Simulation summary

Q: What does RPBE-D3//r²SCAN+rVV10 give for MeSH adsorbed on bare Cu2O(111) (adsorbed as the whole molecule, 0.81 per square nanometre) (remark: not checked against measurements)?
A: The adsorption energy E_ads (negative = exothermic) is -1.59 eV.

Task: estimate the r²SCAN result for a Ga atom (bonded to 5 O; 3.90 Å from the defect) at an O vacancy (charge 0; the missing O was bonded to 2 Ga and 2 Zn; nearest metals Ga at 1.5 Å, Ga at 1.7 Å, Zn at 2.5 Å, Zn at 2.6 Å and Ga at 3.3 Å) in amorphous GaZnO_x (Ga/Zn = 5/1) (remark: such values missed their lab check; a learned potential made the glass; the sign means little, as η is near 1).
Answer: ⁷¹Ga quadrupole coupling constant (C_Q) -10.3 MHz and asymmetry η_Q of the quadrupole coupling tensor 0.96

Q: What does ωB97M-V//ωB97X-D3(BJ) give for the dissociation of ScFCl₂⁻ into ScCl₂ and F⁻ in the gas phase (remark: not checked against measurements; unsure, as CCSD(T) disagrees)?
A: The ΔE_diss(0 K) is 4.94 eV.

Task: estimate the scalar-relativistic ωB97M-V result for an isolated pair of neutral Cu and Cs atoms (lowest electronic state found, relative to the separate atoms) (remark: not checked against measurements).
Answer: interaction energy at a separation of 1.4 Å 27.88 eV, interaction energy at a separation of 1.5 Å 18.16 eV, interaction energy at a separation of 1.6 Å 11.73 eV, interaction energy at a separation of 1.8 Å 4.647 eV, interaction energy at a separation of 2 Å 1.474 eV and interaction energy at a separation of 2.2 Å -0.046 eV

Task: estimate the r²SCAN ΔSCF on r²SCAN+rVV10 geometries result for an F atom (bonded to Si of the surface) of reacted F2 (split into F (on Si) and FHO (with OH from the slab, with no bond to the surface)) on α-cristobalite SiO2(101) with 4.9 single silanols per nm² (coverage 0.61 per nm²) (remark: its lab check passed, but had no case like this; other products may be lower).
Answer: F 1s core-electron binding energy (CEBE) from the adsorbate-free substrate's vacuum level on a scale anchored to one measured line 692.44 eV

Q: What does r²SCAN+rVV10 give for a C atom (bonded to 3 C and Ir) of gaseous (1,5-cyclooctadiene)(ethylcyclopentadienyl)iridium (Ir(EtCp)(cod)) (free gas-phase molecule)?
A: The d_min(C–C) is 1.42 angstrom, the maximum C–C bond length is 1.50 angstrom and the carbon–iridium bond length is 2.31 angstrom.

Q: What does PBEsol ΔSCF on r²SCAN+rVV10 geometries give for a C atom (bonded to 2 H, N and C; one of 3 alike) of intact adsorbed NEt3 on HfO₂(1̄11) (monoclinic, hydroxylated, 2.3 terminal OH nm⁻² + 2.3 bridging OH nm⁻²) (at a coverage of 0.76/nm²) (remark: not checked against measurements)?
A: The core-level C 1s binding-energy shift (relative to C bonded to 2 H, N and C in gaseous NEt3) is -0.54 eV.

Q: What does CCSD(T)//ωB97X-D3(BJ) give for the gas-phase dissociative electron attachment e⁻ + CH2FCH=CH2 → CH2FCCH2⁻ (as loosely held pieces) + H (parent molecule: 3-fluoropropene) (remark: not checked against measurements)?
A: The reaction threshold energy from thermochemistry at 0 K is 2.48 eV.

Task: estimate the HSE06 on r²SCAN geometries result for a Zn atom (bonded to 4 O; 2.42 Å from the defect) at interstitial H (charge +1; as a hydroxyl; nearest metals Zn at 2.4 Å, Zn at 2.5 Å, In at 2.6 Å, In at 2.8 Å and Ga at 3.3 Å) in non-crystalline InGaZnO₄ formed by cooling at 3 kelvin per picosecond (remark: such values missed their lab check; a learned potential made the glass).
Answer: C_Q (e²qQ/h) of ⁶⁷Zn 22.8 MHz

Q: What does HSE06 give for a Liᵢ center in B-tantalum pentoxide (remark: a lower state may be missing; this method missed its lab check)?
A: The upper limit of the stable charge-state range is 1 e and the lowest thermodynamically stable charge state is 0.00 e.

Task: estimate the CCSD(T)//ωB97X-D3(BJ) result for the reaction RuO₂H₂(g) → RuO₂H(g) + H(g) (remark: not checked against measurements; some of this molecule's thresholds have a large triples correction).
Answer: D_0 3.03 eV

Q: What does r²SCAN on HSE06 geometries give for an interstitial vanadium atom in diamond cubic silicon (charge +1, spin 2, about D2d symmetry, nucleus: Si with 4 Si at 2.35 to 2.36 Å, 4.52 Å from the atom with the most spin, mean of 8 alike) (remark: the ground state is unsure; the isotropic part lacks core polarization)?
A: The A_iso(²⁹Si) is -4.11 MHz and the axial component b of the ²⁹Si hyperfine tensor (A∥ = a + 2b) is -0.12 MHz.

Task: estimate the r²SCAN on r²SCAN+rVV10 geometries result for a C atom (in C4O4W; bonded to O and W) of the adsorbed product of the step W(CO)5* → W(CO)4* + CO* (earlier: W(CO)6 dissociates at its bond to CO) on bare Mo(110) (coverage 0.89 per nm²) (remark: the product may have lower forms).
Answer: ground-state q_Bader(C) 0.86 e, C Bader charge (core-hole state, incl. hole charge) 0.18 e and change in adsorbate Bader electron population from the ground state to the core-hole state (overestimates electron transfer) 0.98

Q: What does ωB97M-V//ωB97X-D3(BJ) give for the gas-phase fragmentation reaction [Nb(SH)₄]⁺ → [SH]⁺ + Nb(SH)₃ (remark: not checked against measurements)?
A: The ΔE_diss(0 K) is 6.35 eV.

Task: estimate the r²SCAN+rVV10 result for monoclinic (P21/c) ZrO2 with Al on 6.25% of the cation sites and W on 3.12% of the cation sites (stress-free, one quasi-random Zr29Al2WO64 cell) (remark: not checked against measurements).
Answer: smallest of the three pseudocubic lattice parameters 5.112 angstrom, intermediate axis length of the pseudocubic unit cell 5.160 angstrom and long-axis lattice parameter of the pseudocubic cell 5.326 angstrom

Task: estimate the LDA result for rock-salt GaN doped with 4.17 at.% Gd (cation basis) (fully relaxed Ga₄₆Gd₂N₄₈ supercell, one special quasi-random structure) (remark: not checked against measurements).
Answer: lattice constant a 4.224 angstrom